Task: estimate the DFT-r2SCAN result for a Ga atom (bonded to 4 O; 3.80 Å from the defect) at an O vacancy holding two H (charge +2; as one H on metal and a hydroxyl; the missing O was bonded to 2 In and 2 Ga; nearest metals Ga at 1.8 Å, In at 2.0 Å, Ga at 2.4 Å, In at 2.6 Å and In at 3.7 Å) in a-InGaZnO₄ model prepared by cooling at 270 K/ps (remark: such values missed their lab check; a learned potential made the glass).
Answer: nuclear quadrupole coupling constant C_Q of ⁷¹Ga -14.7 MHz and quadrupolar asymmetry parameter η_Q 0.79

Task: estimate the LAK on r²SCAN geometries result for a Ga atom (with a share of the trapped electrons; neighbours O at 1.90, 1.94 and 1.99 Å; nearest metal Ga at 2.46 Å; 1.87 Å from the defect) at an O vacancy (charge 0; the missing O was bonded to 3 Ga; nearest metals Ga at 1.7 Å, Ga at 1.9 Å, Ga at 3.1 Å, Ga at 3.2 Å and Ga at 3.7 Å) in amorphous form of Ga₂O₃ (remark: such values missed their lab check; a learned potential made the glass; includes a lasting rearrangement of the glass; the sign means little, as η is near 1).
Answer: nuclear quadrupole coupling constant C_Q of ⁷¹Ga -27.7 MHz and quadrupolar asymmetry parameter η_Q 0.99

Task: estimate the HSE06 on r²SCAN geometries result for a Ga atom (bonded to 4 O; 3.95 Å from the defect) at interstitial H (charge +1; as a hydroxyl; nearest metals In at 2.4 Å, Ga at 2.5 Å, In at 2.6 Å, Ga at 3.0 Å and Ga at 3.4 Å) in In-Ga-O in the amorphous phase (In:Ga at. ratio 1:5) (remark: such values missed their lab check; a learned potential made the glass; the sign means little, as η is near 1).
Answer: nuclear quadrupole coupling constant C_Q of ⁷¹Ga -3.1 MHz